Computed values

Mn6C2N (space group P-31m, trigonal) / r2SCAN / nitrogen electric field gradient (V_zz) 0.23 ×10²¹ V/m² / asymmetry parameter of the electric field gradient at N 0.00 / absolute value of eQV_zz/h at the nitrogen nucleus 0.114 MHz / frequency of the uppermost N NQR line 0.085 MHz
ZrSnSe4 (space group Pmn21, orthorhombic) / r2SCAN+rVV10 / zirconium electric field gradient (V_zz) 3.75 ×10²¹ V/m² / asymmetry parameter of the electric field gradient at Zr 0.60 / absolute value of eQV_zz/h at the zirconium nucleus 16.0 MHz / frequency of the uppermost Zr NQR line 4.51 MHz / tin electric field gradient (V_zz) 6.06 ×10²¹ V/m² / asymmetry parameter of the electric field gradient at Sn 0.14
CrTa4Se4 (space group Pbam) / r2SCAN+rVV10 / chromium electric field gradient (V_zz) 2.77 ×10²¹ V/m² / asymmetry parameter of the electric field gradient at Cr 0.09 / absolute value of eQV_zz/h at the chromium nucleus 10.0 MHz / frequency of the uppermost Cr NQR line 5.03 MHz
K8PaO6 (space group R-3, rhombohedral) / r2SCAN+rVV10 / oxygen electric field gradient (V_zz) 0.65 ×10²¹ V/m² / asymmetry parameter of the electric field gradient at O 0.10 / absolute value of eQV_zz/h at the oxygen nucleus 0.403 MHz / frequency of the uppermost O NQR line 0.121 MHz
BaSnTe2F (space group P4/nmm, tetragonal) / r2SCAN+rVV10 / fluorine electric field gradient (V_zz) 0.19 ×10²¹ V/m² / asymmetry parameter of the electric field gradient at F 0.00
In3Sn2 (space group R-3m) / r2SCAN / tin electric field gradient (V_zz) -0.70 ×10²¹ V/m² / asymmetry parameter of the electric field gradient at Sn 0.00
SrLa4P5 (space group Immm) / r2SCAN+rVV10 / strontium electric field gradient (V_zz) -2.71 ×10²¹ V/m² / asymmetry parameter of the electric field gradient at Sr 0.67 / absolute value of eQV_zz/h at the strontium nucleus 20.0 MHz / frequency of the uppermost Sr NQR line 3.21 MHz
Al5Si (space group P-62m, hexagonal) / r2SCAN / silicon electric field gradient (V_zz) -0.04 ×10²¹ V/m²
CdInCrS4 (space group Imma, orthorhombic) / r2SCAN / chromium electric field gradient (V_zz) -0.97 ×10²¹ V/m² / asymmetry parameter of the electric field gradient at Cr 0.77 / absolute value of eQV_zz/h at the chromium nucleus 3.52 MHz / frequency of the uppermost Cr NQR line 1.92 MHz
Ag3TcBr6Cl2 (space group C2/m, monoclinic) / r2SCAN+rVV10 / technetium electric field gradient (V_zz) -0.17 ×10²¹ V/m² / asymmetry parameter of the electric field gradient at Tc 0.28 / absolute value of eQV_zz/h at the technetium nucleus 0.519 MHz / frequency of the uppermost Tc NQR line 0.086 MHz / chlorine electric field gradient (V_zz) -14.3 ×10²¹ V/m² / asymmetry parameter of the electric field gradient at Cl 0.66
La2Ge2Si (space group C2/m, monoclinic) / r2SCAN / silicon electric field gradient (V_zz) -3.54 ×10²¹ V/m² / asymmetry parameter of the electric field gradient at Si 0.89
MgCoGa5 (space group P4/mmm, tetragonal) / r2SCAN / magnesium electric field gradient (V_zz) 0.28 ×10²¹ V/m² / asymmetry parameter of the electric field gradient at Mg 0.00 / absolute value of eQV_zz/h at the magnesium nucleus 1.35 MHz / frequency of the uppermost Mg NQR line 0.404 MHz / cobalt electric field gradient (V_zz) 0.33 ×10²¹ V/m² / asymmetry parameter of the electric field gradient at Co 0.00
LuY15O24 (space group C2, monoclinic) / r2SCAN / lutetium electric field gradient (V_zz) -13.1 ×10²¹ V/m² / asymmetry parameter of the electric field gradient at Lu 0.37 / absolute value of eQV_zz/h at the lutetium nucleus 1105 MHz / frequency of the uppermost Lu NQR line 233 MHz
Ni5GeB2 (space group I4/mcm) / r2SCAN / germanium electric field gradient (V_zz) 2.53 ×10²¹ V/m² / asymmetry parameter of the electric field gradient at Ge 0.00 / absolute value of eQV_zz/h at the germanium nucleus 12.0 MHz / frequency of the uppermost Ge NQR line 2.00 MHz / boron electric field gradient (V_zz) -0.18 ×10²¹ V/m² / asymmetry parameter of the electric field gradient at B 0.79
Ca3N (space group P63/mcm) / r2SCAN+rVV10 / calcium electric field gradient (V_zz) 5.16 ×10²¹ V/m² / asymmetry parameter of the electric field gradient at Ca 0.40 / absolute value of eQV_zz/h at the calcium nucleus 5.09 MHz / frequency of the uppermost Ca NQR line 1.07 MHz / nitrogen electric field gradient (V_zz) -2.62 ×10²¹ V/m² / asymmetry parameter of the electric field gradient at N 0.00
caesium carbonate (space group P21/c, monoclinic) / r2SCAN / carbon electric field gradient (V_zz) 2.98 ×10²¹ V/m² / asymmetry parameter of the electric field gradient at C 0.05